DFT results

Formula & Symmetry & System & Theory & Remark & Energy of substitution [eV] \\
\hline
BaCa2MgSi2O8 & P-3, #147 & iron atom occupying a silicon lattice site, sublattice concentration 1/6 & DFT (r2SCAN) & doubtful: the run may have ended in a false, metastable or unconverged electronic or spin state & 6.37 \\
Sc4PAsSb2 & P2/m, #10 & tellurium atom occupying an arsenic lattice site, sublattice concentration 1/4 & SCAN+rVV10 & doubtful: it includes the strain energy of another functional's geometry & 0.39 \\